Computed values

A (102)-oriented surface of Ni1 Ta1 in P4/nmm (spin polarisation off) was studied in r2SCAN meta-GGA, where its E_surf equals 2.8 J/m^2.
A (111)-oriented surface of In3 O6 Sc1 in Ia-3 was studied in r2SCAN meta-GGA, where its E_surf equals 1.0 J/m^2.
Within r2SCAN meta-GGA, a (110)-oriented surface of Ba2 Li1 O6 Os1 in Fm-3m is found to have an E_surf of 0.7 J/m^2.
Within r²SCAN+rVV10, the (110) surface of In2SiSe4 in I222 is found to have an E_surf of 0.2 J/m^2.
A (321)-oriented surface of Ga4 Mg3 Pt17 in Pmmm was studied in r2SCAN meta-GGA, where its E_surf equals 1.6 J/m^2.
Within r2SCAN meta-GGA, the (010) surface of HfNTe in P2/c is found to have an E_surf of 0.0 J/m^2.
A (011)-oriented surface of H1 O4 Pb1 V1 in P-1 was studied in r²SCAN+rVV10, where its E_surf equals 0.3 J/m^2.
Within r2SCAN meta-GGA, the (0001) surface of Ba3SrGe2 in P-62m is found to have an E_surf of 0.5 J/m^2.